First-principles data

DFT-r2SCAN run on MnCoRh6 in #123 finished: average volume per atom = 13.4 Å³/atom
r2SCAN+rVV10 run on Tl2ThSe3 in #12 finished: average volume per atom = 31.4 Å³/atom
DFT-r2SCAN run on Ag4TeSe in Amm2 (remark: metallic, and in good metals electrons carry most of the heat) finished: bulk modulus divided by modulus of rigidity = 4.71, P-wave velocity V_P = 3.00 km/s, shear sound velocity = 1.22 km/s, mean sound velocity v_m = 1.38 km/s, θ_Debye = 145 K, κ_min = 0.38 W/(m K)
r2SCAN+rVV10 run on Ba6BiS2I3 in #12 finished: average Bader charge of Ba = 1.29 e, average Bader charge of Bi = -1.86 e, average Bader charge of S = -1.56 e, average Bader charge of I = -0.91 e
DFT-r2SCAN run on Li5ReO5 in C2/m finished: electron effective mass at 8° from the c axis = 0.79 m_0, electron effective mass m* along a direction tilted 8° from the reciprocal axis a* = 1.9 m_0, electron m* (∥ b) = 4.0 m_0
DFT-r2SCAN run on TiNb2Sn in #131 finished: average Bader charge of Ti = 0.86 e, average Bader charge of Nb = 0.18 e, average Bader charge of Sn = -1.22 e
DFT-r2SCAN run on SmCdGa in #189 finished: imaginary part of the interband dielectric function at 3 eV = 16, imaginary part of the interband dielectric function at 5 eV = 7.5
r2SCAN+rVV10 run on K2NaCdCl5 in Cmc21 finished: formation energy per atom = -1.95 eV atom⁻¹